Calculated properties

asymmetric 54.0° grain boundary (-2 -11 8)/(-4 -1 2) (Σ63) in fcc Ir | r2SCAN (remark: a lower structure may exist) | excess volume per unit interface area 0.38 angstrom | minimum Ir-Ir internuclear distance 2.41 angstrom
asymmetric 61.9° grain boundary (1 -5 5)/(-7 -1 1) (Σ17) in fcc Ag | r2SCAN | excess volume per unit interface area 0.24 angstrom | minimum Ag-Ag internuclear distance 2.74 angstrom
asymmetric 35.4° grain boundary (1 -4 1)/(-11 -4 5) (Σ27) in CsCl-type RhAl | r2SCAN | excess volume per unit interface area 0.46 angstrom | minimum Al-Al internuclear distance 2.65 angstrom | minimum Al-Rh distance 2.33 angstrom | minimum Rh-Rh internuclear distance 2.70 angstrom
asymmetric tilt boundary between (0 1 -1) and (1 5 -6) planes of two fcc Cu grains rotated by 8.9° about [111] | r2SCAN (remark: a lower structure may exist; may depend on the cell's size) | excess volume per unit interface area 0.16 angstrom | minimum Cu-Cu internuclear distance 2.28 angstrom
Al-rich APB in CsCl-structure ScAl, boundary plane (1 0 0), APB vector 1/2[1 -1 1] | r2SCAN (remark: without spin, though a magnetic state lies lower) | excess volume per area (against the perfect crystal with as many atoms) 0.14 Å | minimum Al-Al internuclear distance 2.76 angstrom | minimum Al-Sc distance 2.91 angstrom | minimum Sc-Sc internuclear distance 3.37 angstrom
(-1 -1 2 1)/(-1 1 0 0) asymmetric grain boundary (37°) in hcp Ru | r2SCAN | excess volume per unit interface area 0.32 angstrom | minimum Ru-Ru internuclear distance 2.35 angstrom
Li-rich antiphase boundary on (1 0 0) with displacement vector 1/2[1 -1 0] in L12 Al3Li | r2SCAN | excess volume per area (against the perfect crystal with as many atoms) -0.03 Å | minimum Li-Li internuclear distance 2.87 angstrom | minimum Li-Al distance 2.78 angstrom | minimum Al-Al internuclear distance 2.79 angstrom
antiphase boundary on (1 1 1) with displacement vector 1/2[1 -1 0] in L12 Al3Sc | r2SCAN | excess volume per unit interface area 0.20 angstrom | minimum Al-Al internuclear distance 2.79 angstrom | minimum Al-Sc distance 2.81 angstrom | minimum Sc-Sc internuclear distance 3.12 angstrom